- a shorted capacitor of polar (Pca21) Hf0.5Zr0.5O2 (001) between Pt(111) electrodes, 8 cation planes thick, ordered alloy, fcc Pt strained to fit the film, abrupt single-domain model, polarization counted from cubic fluorite: PBEsol on r2SCAN+rVV10 geometries (remark: the same calculation in HSE06 missed its lab check; the electrode is strained by up to 5.7%; an electrode reconstructed) hole barrier (interface that the polarization points toward) 1.28 eV